First-principles data

[DFT-r2SCAN] Ag2SnSe3 (Cm): cell length a = 7.447 angstrom, cell parameter along the b axis = 12.80 angstrom, unit-cell edge length c = 7.030 angstrom
[DFT-r2SCAN] MgLa2N2 (I4/mmm), point defect Mn_Mg, 1 of 5 replaced: cell length a = 3.781 angstrom, unit-cell edge length c = 13.40 angstrom, mean dopant–neighbour distance over the 2 closest atoms = 1.971 angstrom, ΔV_atom/V_atom = -1.750 %